We ran r2SCAN+rVV10 on a-Al0.19Te0.81O1.905 (remark: a learned potential made the glass) and found that its density ρ is 5.199 g cm⁻³, its elastic modulus is 50.2 GPa, its average coordination number of the cations is 4.06, its average bond length is 1.918 Å and its formation energy is -1.43 eV per atom. When a-Ge21Sb25Se29Te25 is calculated with r2SCAN+rVV10 (remark: a learned potential made the glass), the density ρ is 5.339 g cm⁻³, the elastic modulus is 23.6 GPa, the average coordination number is 2.75, the average bond length is 2.667 Å and the formation energy is -0.0679 eV per atom. We ran r2SCAN with HSE06's shift on a-H35N25O10Si30 (ρ = 2.206 g/cm³) (remark: a learned potential made the glass; this method failed a lab check: refractive index) and found that its index of refraction at 633 nm is 1.838. We ran r2SCAN+rVV10 on a-N28O9Si63 (ρ = 2.345 g/cm³) (remark: a learned potential made the glass) and found that its elastic modulus is 128 GPa, its average bond length is 2.010 Å, its formation energy is -0.720 eV per atom and its P is -4.1 GPa. When a-Zn0.55Si0.28W0.17O1.62 is calculated with DFT (r2SCAN) (remark: a learned potential made the glass), the low-frequency dielectric constant is 10.1. When a-As9Ge25S66 is calculated with hybrid DFT (HSE06) (remark: a learned potential made the glass), the computed bandgap without tail states is 3.12 eV. When a-N0.47Si0.27B0.15H0.11 (ρ = 2.156 g/cm³) is calculated with r2SCAN with HSE06's shift (remark: a learned potential made the glass; this method failed a lab check: refractive index), the index of refraction at 633 nm is 1.889. We ran DFT (r2SCAN) on amorphous Ta58Sr42 oxide (remark: a learned potential made the glass) and found that its low-frequency dielectric constant is 15.3. We ran DFT (r2SCAN) on a-La0.6Ti0.35Si0.05O1.7 (remark: a learned potential made the glass) and found that its low-frequency dielectric constant is 24.6. We ran r2SCAN with HSE06's shift on amorphous Hf oxide (remark: a learned potential made the glass) and found that its computed Tauc bandgap Eg is 5.35 eV and its index of refraction at 633 nm is 2.107. We ran r2SCAN+rVV10 on a-Zr0.5Bi0.38Ti0.12O1.81 (remark: a learned potential made the glass) and found that its density ρ is 6.570 g cm⁻³, its elastic modulus is 86.7 GPa, its average coordination number of the cations is 5.86, its average bond length is 2.173 Å and its formation energy is -2.81 eV per atom. When a-Ge0.2Te0.8 is calculated with r2SCAN+rVV10 (remark: a learned potential made the glass), the density ρ is 5.435 g cm⁻³, the elastic modulus is 19.1 GPa, the average coordination number is 2.53, the average bond length is 2.721 Å and the formation energy is 0.0788 eV per atom. We ran DFT (r2SCAN) on B21Co45Fe29Ta5 metallic glass (remark: a learned potential made the glass) and found that its density ρ is 8.677 g cm⁻³, its average coordination number is 12.2, its average bond length is 2.453 Å and its formation energy is -0.00916 eV per atom. We ran a learned potential on a-Al0.5Si0.5O1.75 and found that its density ρ is 2.465 g cm⁻³, its number density of atoms is 73.51 atoms/nm³ and its average coordination number of the cations is 4.15. We ran r2SCAN with HSE06's shift on a-Si0.8Mg0.2OxNy (N/(N+O) = 0.45) (remark: a learned potential made the glass) and found that its computed Tauc bandgap Eg is 5.29 eV and its index of refraction at 633 nm is 1.772. When a-Ge50S30Sb14Si6 is calculated with r2SCAN with HSE06's shift (remark: a learned potential made the glass; this method failed a lab check: Tauc gap, between like materials), the computed Tauc bandgap Eg is 0.577 eV. We ran DFT (r2SCAN) on a-Si0.65B0.35O1.825 (remark: a learned potential made the glass) and found that its low-frequency dielectric constant is 3.55. When amorphous Co43Fe27B22Al8 is calculated with DFT (r2SCAN) (remark: a learned potential made the glass), the density ρ is 7.351 g cm⁻³, the average coordination number is 12.1, the average bond length is 2.439 Å and the formation energy is -0.0442 eV per atom. When a-Zn0.8W0.2O1.4 is calculated with DFT (r2SCAN) (remark: a learned potential made the glass), the low-frequency dielectric constant is 13.1. When amorphous Si56B28Ba16 oxynitride with 48% N is calculated with r2SCAN+rVV10 (remark: a learned potential made the glass), the average bond length is 1.995 Å and the formation energy is -2.00 eV per atom. We ran r2SCAN with HSE06's shift on a-As19S31Se37Te13 (remark: a learned potential made the glass; this method failed a lab check: Tauc gap, between like materials) and found that its computed Tauc bandgap Eg is 1.23 eV. We ran r2SCAN with HSE06's shift on amorphous B38Y34Si28 oxynitride with 20% N (remark: a learned potential made the glass) and found that its computed Tauc bandgap Eg is 4.91 eV and its index of refraction at 633 nm is 1.803. When a-W0.5Co0.1B0.4 is calculated with DFT (r2SCAN) (remark: a learned potential made the glass), the density ρ is 14.83 g cm⁻³, the average coordination number is 11.4, the average bond length is 2.528 Å and the formation energy is 0.00782 eV per atom. When amorphous Si94Na6 oxide is calculated with r2SCAN with HSE06's shift (remark: a learned potential made the glass), the computed Tauc bandgap Eg is 7.68 eV and the index of refraction at 633 nm is 1.471.